Y4Bi2NbSbO14 in C2/m, monoclinic by SevenNet-l3i5+D3(BJ) (machine-learned potential) (remark: doubtful: the cell and its end members may not have kept one structure) -> Y2BiSbO7–Y2BiNbO7 mixing energy (Imma endmembers as reference) -0.252 meV per atom